Computed values

HSE06 predicts that Ce(SO4)(OH) in P21/c has a calculated E_g (direct) of 4.63 eV. HSE06 predicts that FeAs2O in Pmc2_1 has a calculated E_g (direct) of 1.63 eV. HSE06 predicts that Ba4SrF10 in I4/m has a calculated E_g (direct) of 8.84 eV and a calculated E_gap with SO coupling of 8.74 eV. HSE06 gives CaBi(BO3)2 in R-3 a calculated E_g (direct) of 2.23 eV. HSE06 predicts that strontium selenate (SrSeO4) in I4_1/amd has a calculated E_g (direct) of 5.86 eV and a calculated E_gap with SO coupling of 5.86 eV. HSE06 predicts that K2EuSi4O10F in P21/m has a calculated E_g (direct) of 4.25 eV. r2SCAN gives Eu2DyNbO6 in I4/m (remark: 4f levels left out) a calculated E_g (direct) of 0.32 eV. HSE06 predicts that Ag2NiPdO4 in P2/m has a calculated E_g (direct) of 0.74 eV.